First-principles data

Crystal & Symmetry & Theory & Remark & Energy of mixing from Au2HgSiSSe3 and Au2HgSiSTe3 in the Cm structure [meV/atom] \\
\hline
Au$_{2}$HgSiSTeSe$_{2}$ & No. 8 & sX-LDA & doubtful: it includes the strain energy of another functional's geometry & 8.445 \\